DFT (LDA) gives ZrInSi2 (P4/mmm) (on the lattice of ZrInAl2) a density of states N(E) averaged over approximately EF ± 0.2 eV of 0.537 states/eV per atom.

r²SCAN+SOC predicts that B2 ScZn has a density of states N(E) averaged over approximately EF ± 0.2 eV of 0.766 states/eV per atom.

PBEsol+SOC gives Ru2Si (Fm-3m) a density of states N(E) averaged over approximately EF ± 0.2 eV of 1.096 states/eV per atom.

WC predicts that Cu1 Mo1 Ni2 (No. 139) (lattice fixed to that of MoPtNi2) has a density of states N(E) averaged over approximately EF ± 0.2 eV of 1.234 states/eV per atom, an avg. Fermi velocity vF of 1.809 10⁵ m/s and a largest single-site spin moment (m_max) of 0.001 μB.